Simulation summary

4H-SiC (P63mc), interstitial N next to interstitial N, 4H polytype, charge -1, spin 1/2, about C1 symmetry, nucleus: C with 2 N at 1.38 to 1.40 Å and 2 Si at 1.84 to 1.86 Å, 1.38 Å from the atom with the most spin / r2SCAN on HSE06 geometries (remark: this charge is never the stable one; in a test radical the isotropic part was over 25% off the all-electron value) / isotropic ¹³C hyperfine coupling a: -11.9 MHz / axial ¹³C hyperfine coupling b (A∥ = a + 2b): 8.81 MHz